Task: estimate the r2SCAN meta-GGA result for orthorhombic TiRuO4 (space group Cmmm).
Answer: net magnetic moment 0.00 μB per atom

Q: What does r2SCAN meta-GGA give for tetragonal Li4NiCuGa2 (space group P-4m2)?
A: The electrons per atom (filled shells, Ga 4p) is 3.0 and the band centre from the Fermi level (filled shells, Ga 4p) is -2.26 eV.

Task: estimate the r2SCAN meta-GGA result for tetragonal Mg4HfPt5 (space group P4/mmm).
Answer: absorption of a small sphere in water (400 to 700 nm) 25 μm²/μm³ and absorption of a small sphere in water (700 to 1350 nm) 3.3 μm²/μm³

Q: What does r2SCAN meta-GGA give for hexagonal PrCrGe3 (space group P6_3/mmc)?
A: The field gradient Vzz (Cr) is -1.52 ×10²¹ V/m², the field gradient's asymmetry (Cr) is 0.00, the quadrupole coupling size (Cr) is 5.52 MHz, the highest NQR line (Cr) is 2.76 MHz, the field gradient Vzz (Ge) is -2.06 ×10²¹ V/m² and the field gradient's asymmetry (Ge) is 0.05.